DFT results

According to rev-vdW-DF2, SiCl3N(CH3)2 on the mixed nickel/silicon-terminated NiSi (111) surface (remark: this method missed its lab check) has a chemisorption or physisorption energy (negative if bound) of -0.72 eV and a formation energy with respect to gaseous CH4, NH3, SiH4, HCl and H2 of -1.81 eV.
At the rev-vdW-DF2//r2SCAN+rVV10 level, CF2 adsorbed on aminated monoclinic HfO2(001), with 3.8 bridging NH2 and 3.8 bridging OH per nm² (coverage 0.95 per nm², intact) (remark: not checked against measurements; the surface is metastable, as it has a lower form; at best metastable, as a reacted form is lower in r2SCAN+rVV10; a bond of the surface opens) shows an E_slab+ads − E_slab − E_ads,free of -1.37 eV.
At the optB88-vdW//rev-vdW-DF2 level, H2 adsorbed on Mo(110) precovered with 6.2 Br per nm² (1.12 nm² cell) (remark: the same calculation in rev-vdW-DF2 missed its lab check on clean surfaces) shows a chemisorption or physisorption energy (negative if bound) of -0.28 eV.
According to RPBE//rev-vdW-DF2, MoI3 adsorbed on Mo/Si-terminated tetragonal MoSi2(110) (remark: the same calculation in rev-vdW-DF2 missed its lab check) has a chemisorption or physisorption energy (negative if bound) of -3.84 eV and a formation energy E_f with respect to solid molybdenum and gaseous HI and H2 of -3.50 eV.
At the r2SCAN+rVV10//rev-vdW-DF2 level, Ru(C2H5)Cp(CO)2 adsorbed on Ru(0001) precovered with 7.5 H per nm² (supercell area of 1.59 nm²) (remark: the same calculation in rev-vdW-DF2 missed its lab check on clean surfaces) shows a chemisorption or physisorption energy (negative if bound) of -3.08 eV and a ΔΔE_ads vs. clean surface (positive = weaker binding) of 0.24 eV.
At the r2SCAN+rVV10 level, SF6 on a (2×2)-O overlayer at fcc hollows on Ir(111), θ_O = 1/4 ML (intact molecule, surface coverage 0.98 nm^-2) (remark: not checked against measurements) shows an E_slab+ads − E_slab − E_ads,free of -0.36 eV.
According to RPBE//rev-vdW-DF2, NO adsorbed on Co(0001) (remark: the same calculation in rev-vdW-DF2 missed its lab check) has a chemisorption or physisorption energy (negative if bound) of -1.91 eV and an E_form (ref. NH3(g), H2O(g), H2(g)) of 2.18 eV.
According to r2SCAN+rVV10, H2O adsorbed on graphite(0001) (intact molecule, surface coverage 0.77 nm^-2) has an E_slab+ads − E_slab − E_ads,free of -0.14 eV.